1. YGaAl (P-6m2): r2SCAN shear modulus μ 55.2 GPa, E-modulus 133 GPa
2. Li2FeO3 (Fddd): HSE06 magnetic moment 0.00 μB/atom
3. AcRhTe (P213): r2SCAN theoretical density 9.20 g/cc, energy of cohesion 4.75 eV atom⁻¹, D(EF) 0.116 per eV per atom
4. half-Heusler HfRhSb (F-43m), share: 10: HSE06 with 10% exact exchange band gap calculated using HSE06 with 10% Hartree–Fock exchange 1.27 eV
5. orthorhombic TlYbI₃ (Cmcm, no. 63): PBE enthalpy of formation -1.17 eV atom⁻¹
6. orthorhombic Si₂O₃F₂ (Fdd2, no. 43): PBE volume per atom 16.9 Å³/atom
7. Na2Li2Sn3S8 (P-4): HSE06 calculated band gap Eg 2.98 eV
8. cubic HgRh₂O₄ (Fd3̄m, no. 227): HSE06 calculated Eg^dir 2.39 eV
9. LiHfCuP2 (P3m1): r2SCAN calculated band gap Eg 0.00 eV
10. rhombohedral PtF₆ (R3̄, no. 148): r2SCAN magnetic moment 0.29 μB/atom
11. Ti4CN3 (Pm-3m): r2SCAN incompressibility 290 GPa
12. rhombohedral VCl₃ (R3̄, no. 148): PBEsol frontier d-band width W 0.77 eV, dominant hopping parameter t for the frontier d bands 0.148 eV, dimensionality of the network of ions linked by large transfer integrals 2, frontier d-level spread 0.06 eV